DFT results

1. wurtzite AlN:C,O (4.17% C and 4.17% O on an anion-site basis), relaxed lattice, Al48C2N44O2 simulation cell: PBEsol (remark: the same calculation in r2SCAN+rVV10 missed its lab check) electromechanical coupling coefficient k_t² 8.5 %
2. nonpolar o-phase (Pbcn) ZrO2 (101) film with 8 layers of metal ions and vacuum on both sides, reference cell for hkl: 5.0 × 5.6 × 5.2 Å, adsorbate loading per face: 3 H2O per 41 Å²: r2SCAN+rVV10 (remark: the same calculation in HSE06 missed its lab check; the Pbcn crystal isn't quite a minimum; sensitive to the arrangement of H; the k-mesh can miss a band edge) ionization energy from the bulk VBM averaged over both surfaces 6.62 eV
3. (2×1)-reconstructed Si(100) surface with each dimer atom capped by one F, C atom (in C5H5N; bonded to H and 2 C; one of 3 alike) of reacted pyridine (inserted into a surface Si-Si bond), 0.85 nm⁻² coverage: r2SCAN+rVV10 (remark: other products may be lower) length of the C–H bond 1.08 Å, d_min(C–C) 1.34 Å, upper end of the C–C bond-length range 1.44 Å, height relative to the topmost heavy atom of the surface before adsorption 2.1 Å
4. single silicon adatom supported on monolayer HfS2 in the 1T phase: rev-vdW-DF2 (remark: not checked against measurements) E_ads (vs. isolated atom, negative = bound) -2.721 eV
5. elementary step BH2Cl* + * → BH2* + Cl* on Rh(111): harmonic transition-state theory on optB88-vdW//rev-vdW-DF2 (remark: the same calculation in rev-vdW-DF2 missed its lab check on barriers) log10 of the forward rate constant in s⁻¹ at 200 °C 8.4, log10 of the forward rate constant in s⁻¹ at 300 °C 9.2, log10 of the forward rate constant in s⁻¹ at 400 °C 9.7, log₁₀(k_−1/s⁻¹), reverse step, per site with θ = 1 for each reacting adsorbate, T = 300 °C 5.7, base-10 logarithm of the reactive sticking coefficient at 300 °C 0.0
6. amorphous indium gallium zinc oxide with an atomic ratio of In:Ga:Zn = 3:1:2, O atom (neighbours Zn at 1.90 Å (which has 4 O), In at 2.05 Å (5 O), In at 2.08 Å (6 O)), non-defective cell, melt-quench realization 7: r2SCAN (remark: not checked against measurements; a learned potential made the glass) initial-state O 1s core-level binding energy shift relative to the O average in the defect-free film -0.20 eV
7. gas-phase dissociation Hf(OtBu)2⁺ → Hf(OtBu) + OtBu⁺ (rearranged): ωB97M-V//ωB97X-D3(BJ) (remark: not checked against measurements) 0 K dissociation energy 5.08 eV
8. O-substituted GaN (P63mc, N-site dopant fraction 2.08%, dopant density 9.2×10²⁰ cm⁻³), periodic neutral impurities, r2SCAN lattice of the undoped host, spin-orbit coupling neglected: HSE06 on r2SCAN geometries (remark: not checked against measurements) folding-corrected band slope dE/dk at the Fermi surface relative to the undoped band's 1, spectral weight of the band crossing EF after unfolding 88 %, projection of the band onto O atoms at the Fermi surface 3.3 %, contribution of the replaced host atom to the band at the Fermi surface before doping 1.4 %
9. interstitial H near the interface of SiO2 on Si(001) under 1.5% biaxial compression, 5.7 Å into the amorphous SiO2 from interface 1, bonded to 1 O at charge +1, bonded to 1 Si at charge -1: r2SCAN (remark: one site in one model; the same calculation in HSE06 missed its lab check) Et − Ev (+1/-1), Si 0.57 eV
10. the reaction H2O* → OH* + H* on Mo(321): harmonic transition-state theory on rev-vdW-DF2 (remark: this method missed its lab check on barriers) log10 of the forward rate constant in s⁻¹ at 200 °C 10.4, log10 of the forward rate constant in s⁻¹ at 300 °C 10.7, log10 of the forward rate constant in s⁻¹ at 400 °C 11.0, log₁₀(k_−1/s⁻¹), reverse step, per site with θ = 1 for each reacting adsorbate, T = 300 °C -4.5, base-10 logarithm of the reactive sticking coefficient at 300 °C 0.0
11. gaseous WBr2: r2SCAN-D4//PBE0-D3(BJ) (remark: a ground state's spin is unsure) E(triplet) − E(quintet) 59.5 kJ mol⁻¹, energy of the broken-symmetry singlet relative to the quintet 58.8 kJ/mol
12. the gas-phase reaction Cu(acac) → Cu + acac, acac: acetylacetonato: ωB97M(2)//PBE0-D3(BJ) (remark: not checked against measurements) BDE at 298 K 350.6 kJ mol⁻¹
13. hydroxylated MgO(111) with 13.1 bridging OH groups nm⁻², reaction O-H* + MgCp2 → O-Mg(C5H5)* + CpH (first ligand exchange), cell cross-section 0.91 nm² parallel to the surface: r2SCAN+rVV10 (remark: this method missed its lab check on barriers; a higher saddle may lie on the way; crowded by its periodic images) activation energy from the adsorbed state 0.90 eV, transition state energy with respect to the isolated reactants -0.60 eV, reverse activation energy from the adsorbed products 0.57 eV, overall kinetic barrier for reaction and desorption (largest cumulative climb between any state and a later one) 0.90 eV
14. CH2 adsorbed on Ir(111): rev-vdW-DF2 (remark: this method missed its lab check; some starts fell apart, so it may be short-lived) reaction energy of formation from gaseous CH4 and gaseous H2 0.65 eV
15. α-quartz SiO2, Nb_{Si} center, charge -1, spin 1, about C2 symmetry, nucleus: Si with 4 O at 1.58 to 1.63 Å, 3.17 Å from the atom with the most spin, mean of 2 alike: r2SCAN on HSE06 geometries (remark: the isotropic part lacks core polarization) ²⁹Si isotropic hf coupling (Axx + Ayy + Azz)/3 -9.57 MHz, axial component b of the ²⁹Si hyperfine tensor (A∥ = a + 2b) -0.84 MHz
16. gaseous GaBr3(NHMe2): PBE0-D3(BJ) d_Ga-Br (central atom-ligand bond) 2.301 Å, d_Ga-N (central atom-ligand bond) 2.059 Å, intrinsic atomic orbital (IAO) charge of the central Ga atom 0.58 e, QTAIM atomic charge q(Ga) at the central atom 1.49 e